tetragonal TiCrRu2Ir4 [P4/mmm, no. 123] / revTPSS (remark: doubtful: it includes the strain energy of another functional's geometry) / ΔE_mix vs. P4/mmm TiCrIr6 and P4/mmm TiCrRu6: -33.31 meV/atom
TiCrRu5Ir [Amm2] / PBEsol+SOC (remark: doubtful: it includes the strain energy of another functional's geometry) / ΔE_mix vs. P4/mmm TiCrIr6 and P4/mmm TiCrRu6: -19.04 meV/atom